Simulation summary

According to r2SCAN+rVV10, a neutral vacant W site (Va_W) (site 2 of 2) in NbW2S3Se3 (space group #156) (36-atom cell) has a mean outward relaxation of the nearest neighbours around the defect of 0.018 Å and a displacement d_max of the most displaced host atom of 0.173 Å.
According to r2SCAN+SOC, a neutral vacant Zr site (Va_Zr) in Zr2PtPdGa2 (space group #187) (36-atom cell) has an electronic density of states near the Fermi level (within about 0.4 eV) of 0.600 states/eV per atom.
At the DFT (PBEsol) level, CdHgZn2Se4 (space group #8) shows a unit-cell edge length a of 7.178 Å, a b of 4.145 Å, a lattice parameter c of 13.87 Å, a crystallographic density D_x of 6.209 g/cm³, a mean nearest-neighbour distance of 2.495 Å and an average distance between Se and its 4 nearest neighbours of 2.549 Å.
According to HSE06 hybrid DFT, a neutral vacant Ni site (Va_Ni) (next to 8 Al, 5 Ni and 1 Ru) in RuCo2Ni3Al6 (space group #25) (24-atom cell) has an electronic density of states near the Fermi level (within about 0.4 eV) of 0.259 states/eV per atom and a spin polarisation in the vicinity of the Fermi level of 2.09 %.
According to DFT (PBEsol), Ti4AuC2Sb (space group #187) has a formation enthalpy of -0.7 eV atom⁻¹.
According to r2SCAN meta-GGA, the (100) face of Rb2N3I (space group #127) (6.2 Å film) has a surface formation energy of 0.2 J/m2.
According to DFT-LDA, the (11-20) face of palladium sulfide (space group #194) (10.8 Å film) has an electronic density of states near the Fermi level (within about 0.2 eV) of 0.509 states/eV per atom.
At the r2SCAN meta-GGA level, Sc10Sn3Sb3 (space group #189) shows an electronic density of states near the Fermi level (within about 0.4 eV) of 0.761 states/eV per atom.
According to r2SCAN meta-GGA, the (110) face of NiBi2 (space group #205) (4.6 Å film) has a surface formation energy of 0.3 J/m2.
At the HISS level, a (010)-cut slab of Sc3Ta2NbC6 (about 14 Å thick ({11-20} on the underlying hexagonal axes)) shows an electronic density of states near the Fermi level (within about 0.2 eV) of 0.153 states/eV per atom.
At the MACE-MPA-0 (machine-learned potential) level, the (100) surface of MgZr3N4 (space group I4/mmm) (9.0 Å film) shows a surface formation energy of 1.3 J/m2.
According to r2SCAN meta-GGA, a neutral In-on-Al antisite (site 3 of 3) in In3Al3PSb5 (space group P3m1) (36-atom cell) has a mean outward relaxation of the nearest neighbours around the defect of 0.123 Å and a displacement d_max of the most displaced host atom of 0.124 Å.
At the DFT (PBEsol) level, a neutral Se-on-S antisite in Cd2Hg2SSe3 (space group R3m) (32-atom cell, from the pure elements) shows a defect formation enthalpy ΔH_f of 0.1 eV.
At the r2SCAN meta-GGA level, the (010) surface of Ca2ScOsO6 (space group P21/c) (5.6 Å film) (remark: not the ground state) shows a CBM depth below vacuum of 3.6 eV.
At the r2SCAN meta-GGA level, the (100) face of Ga4NAs2Sb (space group #121) (5.5 Å film) shows an electron work function of 4.8 eV.
According to SevenNet-l3i5 (machine-learned potential), ordered Hg0.4Zn0.6Te (space group #8) has a G_H of 15.78 GPa, an E_VRH of 41.77 GPa, a Poisson's ratio ν_H in the Hill approximation of 0.324, a polycrystalline longitudinal elastic wave velocity v_l of 3.086 km s⁻¹, a polycrystalline transverse sound velocity of 1.576 km s⁻¹ and a θ_D from elastic constants of 165.1 K.